DFT results

Q: What does PBE0-D3(BJ)//ωB97X-D3(BJ) give for the gas-phase ion-pair formation e⁻ + CF3SF5 → SF5CF2⁺ + F⁻ + e⁻ (parent molecule: trifluoromethylsulfur pentafluoride) (remark: not checked against measurements)?
A: The Eth (thermochemical, 0 K) is 11.00 eV.

Task: estimate the PBE0-D3(BJ)//ωB97X-D3(BJ) result for the gas-phase dissociative ionization e⁻ + NiF(acac) → Ni(acac) + F⁺ + 2 e⁻ (acac: acetylacetonato) (remark: not checked against measurements).
Answer: Eth (thermochemical, 0 K) 22.03 eV